Computed values

Q: What does PBEsol on HSE06 geometries give for carbon-site nitrogen adjacent to silicon-site magnesium (N_{C}–Mg_{Si}) in 4H-carborundum in P6_3mc (4H polytype, charge +1, spin 1, on the hexagonal site of C and the quasi-cubic site of Si, about Cs symmetry, nucleus: Mg with 1 N at 2.04 Å and 3 C at 2.13 to 2.14 Å, part of the defect, 2.13 Å from the atom with the most spin)?
A: The magnesium-25 quadrupole coupling constant eQV_zz/h is -5.27 MHz and the N↑ − N↓ in the atom's Voronoi cell is 0.080 electrons.

Task: estimate the HSE06 hybrid DFT result for zinc-site magnesium adjacent to zinc-site copper (Mg_{Zn}–Cu_{Zn}) in zinc monoxide (charge +1, spin 1, about C1 symmetry, nucleus: Mg with 4 O at 1.95 to 1.97 Å, part of the defect, 3.29 Å from the atom with the most spin).
Answer: magnesium-25 quadrupole coupling constant eQV_zz/h 2.96 MHz, asymmetry parameter η 0.63 and N↑ − N↓ in the atom's Voronoi cell -0.001 electrons